Computed values

AuYO (100) surface (P4/nmm, #129), d_slab = 7.6 Å / r2SCAN / surface energy γ 1.04 J/m2